DFT results

With PBE, we obtain for orthorhombic Mn3CoNi4 (Cmmm) ((001) biaxial strain, ε = -0.8%) a highest spin magnetic moment among all atomic sites of 3.401 μB, an E_strain of 1.539 meV/atom and a mean biaxial stress (tension positive) of -2.363 GPa.

With PBE, we obtain for Hg8SSe4Te3 (P3m1) a formation energy of -0.15 eV per atom.

Calculations on hexagonal FeTaP2I2 (P-6m2) ((0001) biaxial strain, ε = +1.6%) with vdW-DF-cx yield a computed Eg of 0.00 eV.

Calculations on orthorhombic In8P7As (Fmm2) with PET-OMAD-S (machine-learned potential) yield a lowest zone-center optical phonon frequency (negative if imaginary) of 58.11 cm^-1.

Calculations on hexagonal W2Mo5N7 (P-6m2) ((0001) biaxial strain, ε = -0.75%) with PBE yield a lattice parameter a of 2.853 angstrom, a c lattice constant of 20.17 angstrom, a ρ_calc of 11.04 g/cc, an average nearest-neighbor distance ⟨dNN⟩ of 2.175 angstrom, a minimum first-shell distance around Mo of 2.177 angstrom and a longest Mo bond length in the first coordination shell of 2.235 angstrom.

With PET-MAD-S 1.6 (machine-learned potential), we obtain for TiGeO4 (Pmmm) (+1% uniaxial strain along [100]) an E_strain of 1.210 meV/atom and a uniaxial tensile stress (negative in compression) of 3.905 GPa.

With PBEsol, we obtain for rhombohedral Ca2AsF (R-3m) (at 10 GPa) a cell volume per atom of 17.8 Å3/atom.

Calculations on cubic perovskite CsCaF3 ((001) biaxial strain, ε = +2%) with LDA yield a cell volume per atom of 17.9 Å3/atom.